formula	case	method	remark	harmonic Gibbs free energy of adsorption at 10 Pa and 200 °C [eV]	harmonic Gibbs free energy of adsorption at 10 Pa and 300 °C [eV]	harmonic Gibbs free energy of adsorption at 10 Pa and 400 °C [eV]
AlH2(CH3) adsorbed on RuAl(110) exposing both Al and Ru atoms	-	RPBE//rev-vdW-DF2	the same calculation in rev-vdW-DF2 missed its lab check on binding energies; a bond is so stretched that an adsorbate may be little more than its pieces	-2.15	-1.91	-1.67
CH4 on the (100) surface of iridium	-	optB88-vdW//rev-vdW-DF2	the same calculation in rev-vdW-DF2 missed its lab check on binding energies	0.61	0.76	0.91
Al(N(CH3)2)2I adsorbed on Al/Cu-terminated θ-CuAl2(101)	-	optB88-vdW//rev-vdW-DF2	the same calculation in rev-vdW-DF2 missed its lab check on binding energies	-0.98	-0.65	-0.33
HiPr-amd adsorbed on Al-terminated NiAl(100)	HiPr-amd: N,N'-diisopropylacetamidine	optB88-vdW//rev-vdW-DF2	the same calculation in rev-vdW-DF2 missed its lab check on binding energies	-1.25	-0.91	-0.57